Task: estimate the PBEsol result for Cs<sub>2</sub>AgInBr<sub>5</sub>Cl (space group I4mm, tetragonal).
Answer: ρ<sub>calc</sub> 4.830 g/cm³, avg. NN distance r<sub>NN</sub> 2.880 Å, a 7.712 Å, cell length c 10.68 Å, avg. distance from Cl to its 2 NNs 2.598 Å and avg. distance from Br to its 2 NNs 2.731 Å

Task: estimate the r2SCAN result for a Zr-for-Ti substitution (Zr<sub>Ti</sub>) (next to 1 C and 5 N) in Hf<sub>3</sub>Ti<sub>3</sub>C<sub>2</sub>N<sub>4</sub> (space group Cm, monoclinic) (1 in 9).
Answer: a 10.45 Å, cell length b 3.147 Å, cell length c 8.928 Å, doped-site bond distance d<sub>avg</sub>, averaged over the 6 nearest neighbours 2.256 Å and per-atom volume change ΔV/V<sub>0</sub> 1.307 %

Q: What does vdW-DF-cx give for a neutral Ti vacancy (V<sub>Ti</sub>) in cubic perovskite strontium titanium trioxide (35-atom cell)?
A: The calculated largest energy gap near the Fermi level is 2.161 eV and the calculated gap between the highest occupied and lowest unoccupied levels is 0.000 eV.
In experiments on undoped SrTiO3 (Pm-3m), the band gap is 3.2 eV (bulk).

Q: What does LAK give for neutral antisite C on the Si sublattice (C<sub>Si</sub>) in ZrSiC<sub>2</sub> (space group R3m, rhombohedral) (28-atom cell, from the pure elements) (remark: doubtful: it includes the strain energy of another functional's geometry)?
A: The energy of formation is 5.1 eV.

Q: What does r2SCAN+D3(BJ)+SOC give for a sheet of TaSn2S3Se3 (space group Cm) (1 layer) (remark: doubtful: it includes the strain energy of another functional's geometry)?
A: The formation energy per atom is -0.6 eV atom⁻¹.

Q: What does PBEsol give for a (100)-oriented surface of TiW (space group Cmmm, orthorhombic) (11.0 Å film)?
A: The avg. NN distance r<sub>NN</sub> is 2.651 Å, the film thickness measured between the outermost atomic centers is 9.296 Å and the shortest interatomic distance is 2.585 Å.

Task: estimate the PBEsol result for Cd<sub>4</sub>SeS<sub>2</sub>Te (space group Pmm2, orthorhombic).
Answer: ρ<sub>calc</sub> 5.424 g/cm³, avg. NN distance r<sub>NN</sub> 2.582 Å, a 4.280 Å, cell length b 8.558 Å, cell length c 6.021 Å and avg. distance from Se to its 4 NNs 2.622 Å

Task: estimate the PBEsol result for ZnGeFe4O8 (space group F-43m).
Answer: maximum spin magnetic moment on a single atom 3.804 μB

Q: What does PBEsol give for a neutral Ga vacancy (V<sub>Ga</sub>) (5-fold site) in LaCuGa<sub>3</sub> (space group I4mm, tetragonal) (25-atom cell)?
A: The density of states N(E) averaged over approximately E<sub>F</sub> ± 0.4 eV is 0.410 states/eV per atom.

Task: estimate the PBE result for a film, in (111) orientation, of NbZn<sub>3</sub> (about 9 Å thick, with Cd for the outermost Zn).
Answer: workfunction 4.3 eV

Q: What does PBEsol give for a neutral C interstitial in beta-tin Si (space group I41/amd) (32-atom cell)?
A: The maximum host-atom displacement is 0.420 Å.

Q: What does rev-vdW-DF2 give for a freestanding sheet of Ti<sub>2</sub>Te<sub>2</sub>P (space group R-3m, rhombohedral) (2 layers)?
A: The cleavage energy E<sub>cl</sub> is 0.4 J/m².